Compound & observed & Functional & ΔEf [eV/atom] \\
\hline
millerite (NiS) & formation enthalpy -82 kJ/mol (millerite, 298.15 K) & vdW-DF2 & -0.3 \\
3R-ZrCl2 & ZrCl2 (phase not stated): formation enthalpy -120 kcal/mol (single crystal, 298.15 K) & vdW-DF3-opt2 & -1.9 \\